Calculated properties

[DD-RSH-CAM] cubic aluminium arsenide, interstitial Si atom (remark: a lower state may be missing; a charge may not be stable; this method missed its lab check): lowest stable net charge = -2 e
[PBEsol + Boltzmann transport] RhAl(110) in the CsCl structure with 6.0 × 10^14 N atoms/cm², deposited at random and then annealed, mean over 2 configurations, 100 Å² surface unit cell (remark: the same calculation in r2SCAN missed its lab check on pure metals; a wider cell would probably scatter more; some of the deposited atoms didn't stay): surface diffuseness 1 − p (0 = fully specular) = 0.574, surface-scattering contribution to the resistivity–thickness product per surface, thick-film limit, averaged over current directions = 15.89 μΩ cm nm, dρ/d(1/t) per surface in the thick-film limit, J ∥ [001] = 20.11 μΩ cm nm, dρ/d(1/t) per surface in the thick-film limit, J ∥ [1-10] = 11.66 μΩ cm nm
[HSE06 ΔSCF on r²SCAN+rVV10 geometries] p(2×2) asymmetric-dimer reconstruction of clean Si(100), Ti atom (in I3Ti; bonded to 3 I, and to 3 Si of the surface) of reacted TiI4 (split into I3Ti (on Si) and I (on Si)), coverage = 0.85/nm2 (remark: its lab check passed, but had no case like this; its calibration, in a metal, may not carry over; other products may be lower; less sure, as electrons probably drifted into a level that the hole pulls down; less sure for a transition metal in a compound): E_B(Ti 2p3/2) (adsorbate-free surface E_vac = 0, calibrated to one experimental line) = 459.88 eV
[r²SCAN] molybdenum [Im-3m], interstitial P atom, energetically preferred site, P with 6 neighboring Mo: net Bader charge of phosphorus = -0.97 e, Bader atomic volume of phosphorus = 13.0 Å³
[r²SCAN-D4//ωB97X-D3(BJ)] gaseous Ir(EtCp)(C2H4)2, name: (ethylcyclopentadienyl)bis(ethylene)iridium (remark: not checked against measurements): VIE = 7.24 eV, AIE = 6.77 eV
[one-shot HSE06 on r²SCAN+rVV10 orbitals and geometries] a free-standing (112) film of 8 cation layers cut from tetragonal (P42/nmc) ZrO2, indexed on a 3.6 × 3.6 × 5.2 Å cell, with 2 H2O taken up on each face per 37 Å² cell (remark: not checked against measurements; it may have no barrier to the lower form; sensitive to the arrangement of H; only metastable; the k-mesh can miss a band edge): average bulk-based EA of the two surfaces = 1.90 eV
[r²SCAN with semicore states] a-In-Zn-O (cation ratio In:Zn = 1:3), O atom (bonded to 4 Zn at 1.91 to 2.18 Å), defect-free, melt-quenched sample 3 (remark: such values missed their lab check; a learned potential made the glass): ¹⁷O quadrupolar coupling constant C_Q = 2.69 MHz
[binary-encounter-Bethe (BEB) theory on Hartree-Fock orbitals with an ωB97M-V threshold] gaseous GeCl(NMe2)2, name: chlorobis(dimethylamido)germanium (remark: not checked against measurements; its ionization threshold is unsure): rate coefficient for ionization by electron impact (Maxwell–Boltzmann distribution, k_BT_e = 2 eV) = 6.2e-16 m³/s, rate coefficient for ionization by electron impact (Maxwell–Boltzmann distribution, k_BT_e = 3 eV) = 4.5e-15 m³/s, rate coefficient for ionization by electron impact (Maxwell–Boltzmann distribution, k_BT_e = 5 eV) = 2.8e-14 m³/s, rate coefficient for ionization by electron impact (Maxwell–Boltzmann distribution, k_BT_e = 10 eV) = 1.4e-13 m³/s
[transition-state theory on r²SCAN+rVV10] Ru(0001) (clean surface), reaction [C7H5O]* + Ru(EtCp)2 → EtCp* + [C7H5O]Ru(EtCp)* (Ru(EtCp)2 = bis(ethylcyclopentadienyl)ruthenium) at a full inhibitor layer of benzaldehyde (bound by benzaldehyde → C7H5O* + ½ H2; 2.5 per nm²), less one molecule per cell,, cell footprint 1.57 nm², gas pressure set to 10 Pa (remark: not checked against measurements; with estimated vibrations): log10 A (s⁻¹), reaction from the adsorbed state, 250 °C = 12.8, log10 of the first-order rate constant for reaction of the adsorbed species, in s⁻¹, at 250 °C = -11.4
[ωB97M-V//PBE0-D3(BJ)] gaseous Ga(OEt): ground-spin-state multiplicity = 1
[LDA] a 5-layer stack of WSe2 in AbA BcB AbA BaB AbA stacking, sites lettered from the bottom, anions in capitals (remark: not checked against measurements): lattice constant a (taken from the isolated layer and kept fixed) = 3.252 Å, ΔV (top vacuum − bottom vacuum) = -1.1 mV, vertical 2D polarization (up is positive) = -0.010 pC/m
[r²SCAN+rVV10] β-Si3N4(0001) with 6.0 OH and 6.0 NH per nm², acetylacetone (enol) adsorbed, 1.50 nm² cell (remark: not checked against measurements; the slab has a lower form): molecular adsorption energy (negative if bound) = -0.80 eV
[ωB97M-V//ωB97X-D3(BJ)] gas-phase dissociation Si2H5(NiPr2)⁻ → SiH3SiH2N(CH(CH3)2)CHCH3⁻ (rearranged) + CH3, parent molecule: (diisopropylamino)disilane (remark: not checked against measurements; the ion is at best metastable): fragmentation energy at 0 K = 1.44 eV
[r²SCAN+rVV10] alpha-cristobalite SiO2 (101) surface carrying 4.9 × 10¹⁴ single silanols/cm², band of the bend of CH bonded to two C and Ru (mixed with the Si-O stretch of OH bonded to Ru and Si; the 5th highest in wavenumber of 5 such; 7 modes per cell) at the reacting site after the step O-H* + RuCp2 → O-Ru(C5H5)* + CpH, cell area 1.6 nm² (remark: such values missed their lab check in r2SCAN+rVV10; the product may have lower forms): intensity-weighted average harmonic wavenumber = 853 cm⁻¹, ω_harm (D in place of H) = 729 cm⁻¹
[r²SCAN] amorphous mixed oxide of indium, gallium and zinc in the atomic proportions 1:3:2, Zn atom (bonded to 4 O; 3.35 Å from the defect) at interstitial H (charge -1; as a hydroxyl; nearest metals Ga at 2.5 Å, Zn at 2.5 Å, Ga at 2.6 Å, In at 3.0 Å and Zn at 3.4 Å) (remark: not checked against measurements; a learned potential made the glass; metals trap two of the electrons, and in HSE06 such forms are almost never as stable as charge +1; without the cell's charged background, about 0.2 eV higher per unit of positive charge; with the core hole its sign may differ): initial-state Zn 1s binding energy relative to the average for zinc in the defect-free film = 0.11 eV, initial-state zinc 1s core-electron binding energy minus that of the same atom without the defect = 0.06 eV
[HSE06] tetragonal rutile tin(IV) oxide, defect pair of Al on the Sn site and F on the O site, lowest formation energy configuration for each q (remark: its two charges lie on unlike sites or axes; not checked against measurements): transition level ε(1+/0) measured from the VBM = 0.37 eV, pressure coefficient of the (+1/0) transition level relative to the valence band maximum = -5 meV/GPa, pressure coefficient of the (+1/0) transition level relative to the conduction band, as depth below the CBM = 60 meV/GPa
[r²SCAN+rVV10] As2Se3 glass, reaction As-Se + H2O → As-OH + H-Se of one molecule with one As-Se bond, one bond selected for low E_TS, r = 2.52 Å, CN(attacked As) = 3 Se, CN(leaving Se) = 2 As, θ(As–Se–As) = 87° (remark: a learned potential made the glass; includes a lasting rearrangement of the glass): ZPE correction to the energy of the unreacted molecule next to the bond (relative to the free gas and bare glass) = 0.06 eV, ΔE_ZPE at the TS (vs. free gas + empty glass) = -0.06 eV, reaction-energy zero-point correction ΔZPE (free gas and pristine glass as reference) = -0.03 eV
[rev-vdW-DF2//r²SCAN+rVV10] F-adsorbed AlN(10-10) (θ = 2.2 F/nm², initially adsorbate-free surface), 0.93 nm² surface cell: modification-induced vacuum level shift, measured against the potential deep inside the slab = 1.18 eV
[scalar-relativistic LDA] Ne–Mn pair (neutral atoms, isolated), energies in the center-of-mass system, classical scattering by the repulsive branch of the lowest state identified (remark: not checked against measurements): momentum-transfer cross section at 100 eV = 2.52 Å², momentum-transfer cross section at 300 eV = 1.36 Å², momentum-transfer cross section at 1000 eV = 0.653 Å², momentum-transfer cross section at 3000 eV = 0.295 Å²
[LC-ωPBE-D3(BJ)/SMD//B3LYP-D4] breaking of the Hf-O bond in a cluster model of HfO2, Hf(OH)3-OHf(OH)3, on reaction with F⁻ in the aqueous phase, 1 further explicit water, etchant at 1 mol/L, a path on which the metal first binds the new group (remark: this method missed its lab check; the metal has fewer neighbors than in many solids, so may react far more easily than its film; the metal may hold too few waters; with so few waters the separated reactants lie too high, so the etchant seems too reactive; ωB97M-V's barriers on metals are below measured ones; forms with a further bridge, which can be much lower, were left out): maximum Gibbs energy rise from the reactants or any minimum to a later transition state at 25 °C = 64.5 kJ mol⁻¹, log₁₀(k_TST/s⁻¹) per bond (25 °C, [etchant] = 1 M) = 1.5
[PBE0-D3(BJ)] gaseous CH3CH(OH)CH2NCH2: shortest carbon-hydrogen distance = 1.090 Å, maximum C-H bond length = 1.10 Å, shortest carbon-nitrogen distance = 1.260 Å, maximum C-N bond length = 1.44 Å, r_min(C–C) = 1.510 Å, longest C-C bond length = 1.52 Å
[LAK on r²SCAN geometries] amorphous mixed oxide of indium, gallium and zinc in the atomic proportions 1:1:2, O atom (bonded to 2 In and 1 Ga; to 2 In, 1 Ga and 1 Zn without the defect; 3.10 Å from the defect) at an O vacancy holding two H (charge +2; as one H on metal and a hydroxyl; the missing O was bonded to 1 In and 3 Zn; nearest metals Zn at 2.0 Å, Zn at 2.0 Å, In at 2.1 Å, Zn at 2.4 Å and Zn at 3.6 Å) (remark: such values missed their lab check; a learned potential made the glass): ¹⁷O quadrupolar coupling constant C_Q = 4.79 MHz
[ωB97X-D3(BJ)] the reactant complex of the gas-phase ligand exchange MoO2I2 + AlCl3 → MoO2ClI + AlCl2I, singlet: Mo–I separation for the bond that undergoes scission in the reaction = 2.55 Å, Mayer bond order of the Mo–I bond broken in the reaction = 1.29, Al–Cl separation for the bond that undergoes scission in the reaction = 2.17 Å, Mayer bond order of the Al–Cl bond broken in the reaction = 0.84, Mo-Cl bond distance (bond that forms during the reaction) = 2.86 Å, Mayer bond order of the new Mo–Cl bond made by the reaction = 0.38
[PBE0-D3(BJ)//ωB97X-D3(BJ)] gaseous IrCl2(NH2), name: amidodichloroiridium: singlet–triplet splitting ΔE_ST (triplet minus singlet, no ZPE) = 0.34 eV